First-principles data

formula & symmetry & system & method & surface energy γ [J m⁻²] & expt. \\
\hline
nickel (001) surface & Fm-3m & film 14.1 angstroms in thickness & EAM (force field) & 1.9 & Ni (Fm-3m): mean surface energy 2.28 J/m² (crystal-vapor) \\
tr3-calcium disilicide (10-11) surface & - & film 9.7 angstroms in thickness & PBEsol & 1.0 & - \\